DFT results

We ran DFT (r2SCAN) on V2GeN (P6_3/mmc) and found that its shear modulus μ is 84.2 GPa, its Young's modulus is 215 GPa, its transverse contraction ratio is 0.28, its mass per unit volume is 6.58 g/cm³, its bulk modulus B is 160 GPa and its universal anisotropy index A^U is 0.23.
We ran DFT (r2SCAN) on Au2PdF8 (P2_1/c) and found that its shear modulus μ is 14.7 GPa, its Young's modulus is 37.7 GPa, its transverse contraction ratio is 0.28, its mass per unit volume is 6.86 g/cm³, its bulk modulus B is 23.5 GPa and its universal anisotropy index A^U is 2.0.